When a sheet of InGa5Se5S (Cm) (2 layers) is calculated with HSE06+D3, the energy of cleavage is 0.20 J m-2. When a 2D sheet of HfSHBr (R3m, #160) (1 ML) is calculated with MACE-MPA-0+D3(BJ) (machine-learned potential), the energy of cleavage is 0.39 J m-2.